First-principles data

compound & space group & method & result \\
\hline
MgNi$_2$Si$_2$ & I4/mmm & PET-OMat-S (machine-learned potential) & V/N 14.2 Å³/atom \\
Ta$_3$Cu & P4/mmm & EAM (force field) & V/N 16.5 Å³/atom \\
YRu$_2$GeSi & I4mm & PBEsol & basal-plane ρλ 16.31 10⁻¹⁶ Ω m²; ρ$_{0λ}$ along c 9.461 10⁻¹⁶ Ω m²; Hill-averaged Poisson ratio 0.298; aggregate compressional wave velocity V$_P$ 5.701 km s⁻¹; polycrystalline shear wave velocity 3.058 km s⁻¹; θ$_D$ from the mean sound velocity 397.2 K \\
CaPb3F8 & Pm-3m & PET-MAD-S 1.6 (machine-learned potential) & G$_{VRH}$ 28.43 GPa; aggregate Young's modulus Y (VRH) 75.76 GPa; maximum zone-centre vibrational frequency of the computational cell 335.1 cm-1; E$_{mix}$ (ref. CaF$_2$ and PbF$_2$, both Fm$\bar{3}$m) 14.66 meV per atom; Hill-averaged Poisson ratio 0.332; aggregate compressional wave velocity V$_P$ 4.061 km s⁻¹ \\